[DFT (r2SCAN)] Pb2SnTiO6 (space group P4mm) (remark: doubtful: it includes the strain energy of another functional's geometry): energy difference ΔE with respect to the P4/mmm phase = -31.14 meV atom⁻¹
[WC] TiZrBa2O6 (space group Fm-3m, cubic) (remark: doubtful: it includes the strain energy of another functional's geometry): energy difference ΔE with respect to the P4/mmm phase = -11.27 meV atom⁻¹
[DFT (LDA)] NiPt (space group Pm-3m) (remark: doubtful: it includes the strain energy of another functional's geometry): energy difference ΔE with respect to the P4/mmm phase = 68.47 meV atom⁻¹
[DFT-PBEsol] TiZrCa2O6 (space group Amm2, orthorhombic): energy difference ΔE with respect to the P4/mmm phase = -44.05 meV atom⁻¹
[DFT (LDA)] NiPd (space group Pm-3m) (remark: doubtful: the k-mesh, or the interpolation on it, may be too coarse): energy difference ΔE with respect to the P4/mmm phase = 35.22 meV atom⁻¹
[r2SCAN+SOC] BiSb (space group R3m) (remark: doubtful: it includes the strain energy of another functional's geometry): energy difference ΔE with respect to the P4/mmm phase = -90.60 meV atom⁻¹
[DFT (LDA)] Zr2BaCaO6 (space group Amm2, orthorhombic): energy difference ΔE with respect to the P4/mmm phase = -37.26 meV atom⁻¹
[SevenNet-l3i5 (machine-learned potential)] TiHfPb2O6 (space group R3m, rhombohedral): energy difference ΔE with respect to the P4/mmm phase = -25.41 meV atom⁻¹
[DFT-PBEsol] Zr2CaSrO6 (space group Cmmm, orthorhombic) (remark: doubtful: it includes the strain energy of another functional's geometry): energy difference ΔE with respect to the P4/mmm phase = -69.00 meV atom⁻¹
[SevenNet-0 (machine-learned potential)] TiSnSr2O6 (space group Fm-3m, cubic): energy difference ΔE with respect to the P4/mmm phase = -7.57 meV atom⁻¹
[DFT (r2SCAN)] Pb2ZrTiO6 (space group P4mm): energy difference ΔE with respect to the P4/mmm phase = -49.50 meV atom⁻¹
[DFT (LDA)] TiPbSr2O6 (space group P4mm, tetragonal) (remark: doubtful: it includes the strain energy of another functional's geometry): energy difference ΔE with respect to the P4/mmm phase = -2.41 meV atom⁻¹